Cr at the vanadium position in B2 RuV (No. 221) (x_Cr = 12.5%) was studied in r²SCAN, where its electronic density of states near the Fermi level (within about 0.4 eV) equals 0.969 states/eV per atom, its degree of spin polarisation around EF equals 58.39 %, its total spin moment ms of the cell equals 7.929 μB and its largest local magnetic moment (spin contribution) equals 3.071 μB.
Within GGA-PBEsol, a thin (001)-oriented layer of Mg2Sc2Zr (film thickness ~11 Å, plane indexed on the ordered lattice, Ag replacing the outermost Mg atoms) is found to have a workfunction of 4.09 eV.